1. IrHCl3 → IrHCl2 + Cl (gas phase): r2SCAN-D4//ωB97X-D3(BJ) (remark: not checked against measurements) bond dissociation energy at 0 K 2.56 eV
2. the reaction Ru(C2H5)Cp(CO)2(g) + 8 O2(g) → Ru(s) + 9 CO2(g) + 5 H2(g): rev-vdW-DF2 (remark: this method missed its lab check, putting depositions too far uphill) ΔE_rxn (electronic) -32.15 eV, Gibbs free energy change at 200 °C for gaseous reactants and products each at 1 bar -35.33 eV, Gibbs free energy change at 300 °C for gaseous reactants and products each at 1 bar -35.85 eV, Gibbs free energy change at 400 °C for gaseous reactants and products each at 1 bar -36.39 eV